First-principles data

We ran r2SCAN-D4/SMD//B3LYP-D4 on the aqueous cleavage of the Hf-O bond of Hf(OH)3-OAl(OH)2(H2O) (a cluster model of doped or mixed HfO2) by OH⁻ (3 further explicit waters, etchant at 1 mol/L, hydrolysis) (remark: this method missed its lab check; includes the metal's uptake of water; the metal may hold too few waters; forms with a further bridge, which can be much lower, were left out) and found that its Gibbs energy change ΔG for forming the prereaction complex from the separated reactants at 25 °C is -104.8 kJ mol⁻¹, its activation free energy ΔG‡ for breaking the Hf-O bond at 25 °C (referenced to infinitely separated reactants) is -65.0 kJ mol⁻¹ and its Gibbs free energy of the product complex relative to the separated reactants at 25 °C is -99.3 kJ mol⁻¹.

When SiH(SiH3)2-H + F⁻ (aqueous Si-H cleavage, Si cluster model) (no further explicit waters, etchant at 1 mol/L) is calculated with r2SCAN-D4/SMD//B3LYP-D4 (remark: this method missed its lab check; with so few waters the separated reactants lie too high, so the etchant seems too reactive), the Gibbs energy change ΔG for forming the prereaction complex from the separated reactants at 25 °C is 14.9 kJ mol⁻¹ and the Gibbs free energy of the product complex relative to the separated reactants at 25 °C is 59.9 kJ mol⁻¹.